Computed values

- gaseous ZrCl4(py), name: tetrachloro(pyridine)zirconium: binary-encounter-Bethe (BEB) theory on G0W0 levels//ωB97X-D3(BJ) (remark: not checked against measurements) 100 eV total electron ionisation (EI) cross-section 29.9 Å², 200 eV total electron ionisation (EI) cross-section 23.4 Å², 500 eV total electron ionisation (EI) cross-section 13.5 Å², 1000 eV total electron ionisation (EI) cross-section 8.16 Å²
- gaseous BiOF, name: fluorooxobismuth: binary-encounter-Bethe (BEB) theory on G0W0 levels//ωB97X-D3(BJ) (remark: not checked against measurements) 100 eV total electron ionisation (EI) cross-section 7.20 Å², 200 eV total electron ionisation (EI) cross-section 5.98 Å², 500 eV total electron ionisation (EI) cross-section 3.66 Å², 1000 eV total electron ionisation (EI) cross-section 2.25 Å²
- gaseous CrO2(OH)(OiPr), name: hydroxo(isopropoxo)dioxochromium: binary-encounter-Bethe (BEB) theory on Hartree-Fock orbitals with an ωB97M-V threshold (remark: not checked against measurements; its ionization threshold is unsure) 100 eV total electron ionisation (EI) cross-section 15.4 Å², 200 eV total electron ionisation (EI) cross-section 13.2 Å², 500 eV total electron ionisation (EI) cross-section 8.28 Å², 1000 eV total electron ionisation (EI) cross-section 5.16 Å²
- gaseous Si2H6, name: disilane: binary-encounter-Bethe (BEB) theory on G0W0 levels//ωB97X-D3(BJ) (remark: not checked against measurements) 100 eV total electron ionisation (EI) cross-section 8.60 Å², 200 eV total electron ionisation (EI) cross-section 6.27 Å², 500 eV total electron ionisation (EI) cross-section 3.44 Å², 1000 eV total electron ionisation (EI) cross-section 2.02 Å²
- gaseous RuFCl2, name: dichlorofluororuthenium: binary-encounter-Bethe (BEB) theory on G0W0 levels//ωB97X-D3(BJ) (remark: not checked against measurements) 100 eV total electron ionisation (EI) cross-section 12.7 Å², 200 eV total electron ionisation (EI) cross-section 10.4 Å², 500 eV total electron ionisation (EI) cross-section 6.29 Å², 1000 eV total electron ionisation (EI) cross-section 3.86 Å²
- gaseous Si(SiMe3)Cl3, name: trichloro(trimethylsilyl)silane: binary-encounter-Bethe (BEB) theory on G0W0 levels//ωB97X-D3(BJ) (remark: not checked against measurements) 100 eV total electron ionisation (EI) cross-section 24.8 Å², 200 eV total electron ionisation (EI) cross-section 19.0 Å², 500 eV total electron ionisation (EI) cross-section 10.8 Å², 1000 eV total electron ionisation (EI) cross-section 6.45 Å²
- gaseous TaCl4(NH2), name: amidotetrachlorotantalum: binary-encounter-Bethe (BEB) theory on G0W0 levels//ωB97X-D3(BJ) (remark: not checked against measurements) 100 eV total electron ionisation (EI) cross-section 19.9 Å², 200 eV total electron ionisation (EI) cross-section 15.5 Å², 500 eV total electron ionisation (EI) cross-section 8.93 Å², 1000 eV total electron ionisation (EI) cross-section 5.37 Å²
- gaseous NHtBu, name: tert-butylaminyl radical: binary-encounter-Bethe (BEB) theory on G0W0 levels//ωB97X-D3(BJ) (remark: not checked against measurements) 100 eV total electron ionisation (EI) cross-section 13.5 Å², 200 eV total electron ionisation (EI) cross-section 10.7 Å², 500 eV total electron ionisation (EI) cross-section 6.26 Å², 1000 eV total electron ionisation (EI) cross-section 3.79 Å²
- gaseous Ge(NCO)4, name: tetrakis(isocyanato)germane: binary-encounter-Bethe (BEB) theory on G0W0 levels//ωB97X-D3(BJ) (remark: not checked against measurements) 100 eV total electron ionisation (EI) cross-section 19.8 Å², 200 eV total electron ionisation (EI) cross-section 16.9 Å², 500 eV total electron ionisation (EI) cross-section 10.5 Å², 1000 eV total electron ionisation (EI) cross-section 6.51 Å²